Computed values

Crystal; Space group; Case; Functional; Remark; Volume per atom [Å³/atom]
Ba2SmCu3O6; P4/mmm; -; DFT-r2SCAN; -; 14.9
CeAg2I8; C2/m; -; r²SCAN+rVV10; -; 41.6
Cd0.625Ti0.375S; P63mc; random solid solution; r²SCAN+rVV10; The cell didn't keep the structure that is given, since its atoms moved up to 1.2 Å from their sites, so its values are those of a distorted form; 22.9
Nb0.25V0.75; Im-3m; random alloy; DFT-r2SCAN; -; 14.5
Cu2Cd0.5Zn0.5GeS4; Pmn21; random alloy; DFT-r2SCAN; -; 19.2
BiScS2; R-3m; -; DFT-r2SCAN; -; 24.7
TaSe; R-3m; -; r²SCAN+rVV10; -; 21.0
CrICl2; C2/m; -; r²SCAN+U+rVV10; -; 26.4
Cd(SH)Br; P63mc; -; r²SCAN+rVV10; -; 21.6
matlockite-type CaIF; P4/nmm; -; r²SCAN+rVV10; -; 23.9
Ge0.743Pb0.257Te; R3m; random solid solution; r²SCAN+rVV10; -; 29.4
As2S0.75Se2.25; P21/c; random solid solution; r²SCAN+rVV10; -; 25.6